Computed values

We ran r2SCAN meta-GGA on tetragonal LaCoP (lanthanum cobalt phosphide) (I4₁md, #109) and found that its field gradient Vzz (La) is 2.77 ×10²¹ V/m², its field gradient's asymmetry (La) is 0.62, its quadrupole coupling size (La) is 13.8 MHz, its highest NQR line (La) is 2.83 MHz, its field gradient Vzz (Co) is 6.22 ×10²¹ V/m² and its field gradient's asymmetry (Co) is 0.65.